## Br$_{4}$C$_{4}$S$_{3}$ in P$\bar{1}$, (010)-plane biaxial strain: -0.75%
r²SCAN+D3(BJ) results
m$_{e}$*: 1.43 mₑ